First-principles data

crystal; symmetry; functional; remark; highest phonon wavenumber at q = 0 (without LO–TO splitting) [cm^-1]
TiTaWRu; P4mm; DFT (PBEsol); without LO-TO splitting; 311